InO in I4/mmm
functional: r²SCAN
a-axis lattice constant: 3.923 Å
unit cell dimension c: 9.514 Å
ρ_calc: 5.934 g cm⁻³
average distance from each atom to its closest neighbor: 2.199 Å
average distance between In and its 4 nearest neighbours: 2.199 Å

SnPSe3 in P21/c, Te-for-Se substitution (site 2 of 3), 1-in-24 replacement
functional: r²SCAN
a-axis lattice constant: 7.245 Å
cell length b: 7.731 Å
unit cell dimension c: 12.19 Å
average distance from the impurity site to its closest neighbour: 2.443 Å
relative change in volume per atom: 0.896 %

Ga6PAs5 in Pm, Zn-for-Ga substitution (site 3 of 6), 1-in-12 replacement
functional: r²SCAN
a-axis lattice constant: 6.887 Å
cell length b: 3.970 Å
unit cell dimension c: 9.758 Å
average distance from the dopant site to its 4 nearest neighbors: 2.409 Å
relative change in volume per atom: -0.328 %

Co2FeScC in P4/mmm
functional: PBEsol
a-axis lattice constant: 3.759 Å
unit cell dimension c: 3.778 Å

Pt3V2 in I4/mmm
functional: r²SCAN
a-axis lattice constant: 2.711 Å
unit cell dimension c: 19.40 Å
ρ_calc: 16.00 g cm⁻³
average distance from each atom to its closest neighbor: 2.657 Å
minimum nearest-neighbour distance: 2.643 Å

MgZnCo4S8 in F-43m
functional: r²SCAN
a-axis lattice constant: 9.672 Å

Zr3SiO in Cmcm, Pb-for-Zr substitution (site 2 of 2), doped with 5.56% lead
functional: r²SCAN
a-axis lattice constant: 3.580 Å
cell length b: 11.04 Å
unit cell dimension c: 8.472 Å
average distance from the dopant site to its 2 nearest neighbors: 2.787 Å
relative change in volume per atom: 1.506 %

TlSbO3 in R-3, Cl substituting for O, 1 in 18
functional: r²SCAN
a-axis lattice constant: 5.439 Å
unit cell dimension c: 23.25 Å
average distance from the dopant site to its 2 nearest neighbors: 2.787 Å
relative change in volume per atom: 7.584 %

BiAt in C2/m, Te-for-Bi substitution (5-fold site), 1-in-12 replacement
functional: r2SCAN+D3(BJ)
a-axis lattice constant: 15.09 Å
cell length b: 4.442 Å
unit cell dimension c: 10.73 Å
average distance from the dopant site to its 5 nearest neighbors: 3.200 Å
relative change in volume per atom: -0.976 %

Sn4AgSb5 in I4/mmm, Ge-for-Sn substitution (site 2 of 2), 1-in-20 replacement
functional: r²SCAN
remark: doubtful: the cells may differ in a second way, such as a distortion that only some of them made, so their differences needn't come from the stated change
a-axis lattice constant: 4.309 Å
unit cell dimension c: 29.95 Å
relative change in volume per atom: -0.131 %

Sc4BBi2 in I4/mmm, Sb-for-Bi substitution, 1-in-10 replacement
functional: r²SCAN
a-axis lattice constant: 4.600 Å
unit cell dimension c: 15.07 Å
average distance from the dopant site to its 9 nearest neighbors: 3.154 Å
relative change in volume per atom: -0.436 %

Rh3MnMg2 in P4/mmm
functional: PBEsol
a-axis lattice constant: 3.036 Å
unit cell dimension c: 9.188 Å

BiBaBS4 in P-1, Zn-for-B substitution, 1-in-6 replacement
functional: r²SCAN
a-axis lattice constant: 6.363 Å
cell length b: 7.728 Å
unit cell dimension c: 7.980 Å
average distance from the dopant site to its 3 nearest neighbors: 2.198 Å
relative change in volume per atom: -0.090 %

Ga4NP2Sb in Fmm2
functional: HSE06
remark: doubtful: the cell may not be fully relaxed
a-axis lattice constant: 7.665 Å
cell length b: 7.668 Å
unit cell dimension c: 10.50 Å
ρ_calc: 5.129 g cm⁻³
average distance from each atom to its closest neighbor: 2.170 Å
average distance between P and its 4 nearest neighbours: 2.382 Å

haydeeite (MgH6Cu3O6Cl2), P-for-O substitution, 1-in-18 replacement
functional: HSE06
a-axis lattice constant: 6.364 Å
unit cell dimension c: 5.919 Å
average distance from the impurity site to its closest neighbour: 1.405 Å
relative change in volume per atom: 3.193 %

ZrNi2Si in P63/mmc
functional: r²SCAN
a-axis lattice constant: 3.949 Å
unit cell dimension c: 8.129 Å
ρ_calc: 7.161 g cm⁻³
average distance from each atom to its closest neighbor: 2.445 Å
minimum nearest-neighbour distance: 2.371 Å

Sn2Ti2TaSe10 in P3m1, As-for-Se substitution (site 9 of 10), 1-in-30 replacement
functional: r2SCAN+D3(BJ)
a-axis lattice constant: 3.645 Å
unit cell dimension c: 30.85 Å
average distance from the dopant site to its 3 nearest neighbors: 2.660 Å
relative change in volume per atom: -0.259 %

GaLiSi2O6 clinopyroxene in C2/c, Ge-for-Si substitution, 1-in-8 replacement
functional: HSE06
a-axis lattice constant: 9.637 Å
cell length b: 8.645 Å
unit cell dimension c: 5.305 Å
average distance from the dopant site to its 4 nearest neighbors: 1.733 Å
relative change in volume per atom: 1.238 %

Hg3BeSe2Te2 in Pmm2, Br-for-Se substitution (next to 4 Hg), 1-in-8 replacement
functional: r²SCAN
a-axis lattice constant: 4.267 Å
cell length b: 4.356 Å
unit cell dimension c: 12.73 Å
average distance from the dopant site to its 4 nearest neighbors: 3.009 Å
relative change in volume per atom: 1.955 %

Cd4Se3Te in R3m
functional: r²SCAN
a-axis lattice constant: 4.413 Å
unit cell dimension c: 43.22 Å

Co4La2Ge3P in P4mm, K-for-La substitution (next to 8 Co, 6 Ge, 4 La and 4 P), 1-in-6 replacement
functional: PBEsol
a-axis lattice constant: 3.958 Å
unit cell dimension c: 10.38 Å
average distance from the dopant site to its 22 nearest neighbors: 3.393 Å
relative change in volume per atom: 0.743 %

Ni3Fe2Ca in P6/mmm
functional: r²SCAN
a-axis lattice constant: 5.073 Å
unit cell dimension c: 3.818 Å

Cd3Zn4S3Te4 in R3m, P substituting for S (site 2 of 3), 1 in 9
functional: r²SCAN
a-axis lattice constant: 4.207 Å
unit cell dimension c: 74.05 Å
average distance from the dopant site to its 4 nearest neighbors: 2.476 Å
relative change in volume per atom: -0.557 %

orthorhombic Cu2GeSe3 in Imm2, Ga substituting for Ge, 1 in 5
functional: r²SCAN
a-axis lattice constant: 3.924 Å
cell length b: 11.75 Å
unit cell dimension c: 5.591 Å
average distance from the dopant site to its 4 nearest neighbors: 2.441 Å
relative change in volume per atom: -0.392 %

Ag2SrSi2 in I4/mmm, Ba-for-Sr substitution, 1-in-5 replacement
functional: r²SCAN
a-axis lattice constant: 4.421 Å
unit cell dimension c: 10.49 Å
average distance from the dopant site to its 16 nearest neighbors: 3.407 Å
relative change in volume per atom: 1.541 %

Al4Ga4N7As in Cm
functional: r²SCAN
a-axis lattice constant: 21.96 Å
cell length b: 3.241 Å
unit cell dimension c: 5.643 Å

Zn3Ga2Ge3N8 in P-4, C substituting for N (next to 1 Ga, 2 Ge and 1 Zn), 1 in 16
functional: r²SCAN
a-axis lattice constant: 4.542 Å
unit cell dimension c: 8.877 Å
average distance from the dopant site to its 4 nearest neighbors: 1.982 Å
relative change in volume per atom: 0.639 %

ZrSc2Mg in P4/mmm, W-for-Zr substitution, 1-in-8 replacement
functional: r²SCAN
a-axis lattice constant: 3.249 Å
unit cell dimension c: 8.844 Å
average distance from the dopant site to its 12 nearest neighbors: 3.114 Å
relative change in volume per atom: -2.016 %

LN-type SnZnO3, Cd-for-Sn substitution, 1-in-8 replacement
functional: r²SCAN
a-axis lattice constant: 5.280 Å
unit cell dimension c: 14.09 Å
average distance from the dopant site to its 6 nearest neighbors: 2.201 Å
relative change in volume per atom: 0.874 %

NiRu2Sc3 in P4/mmm
functional: r²SCAN
a-axis lattice constant: 3.201 Å
unit cell dimension c: 9.406 Å
ρ_calc: 6.816 g cm⁻³
average distance from each atom to its closest neighbor: 2.734 Å
minimum nearest-neighbour distance: 2.714 Å

TlScK2I6 in R3, Ba-for-K substitution (site 1 of 2), 1-in-8 replacement
functional: r²SCAN
a-axis lattice constant: 8.489 Å
unit cell dimension c: 21.90 Å
average distance from the dopant site to its 6 nearest neighbors: 3.479 Å
relative change in volume per atom: 0.648 %

Zr4CN3 in P4/mmm, B-for-C substitution, 1-in-4 replacement
functional: r²SCAN
a-axis lattice constant: 3.271 Å
unit cell dimension c: 9.274 Å
average distance from the dopant site to its 6 nearest neighbors: 2.323 Å
relative change in volume per atom: 0.718 %